formula	system	method	remark	E_pot − E_pot(slab at rest, projectile at ∞) [eV]
amorphous SiO₂ with 1.4 free OH groups per nm²	one impact of a neutral 50 eV Ar atom, θ = 75°, impact parameters 1.09 Å to O at 0.7 Å below the top and 0.87 Å to Si at 1.7 Å below the top, T = 0 K, snapshot at maximum force on the projectile	PBEsol on r2SCAN geometries	not checked against measurements; one trajectory, not a mean; a learned potential made the glass	18.41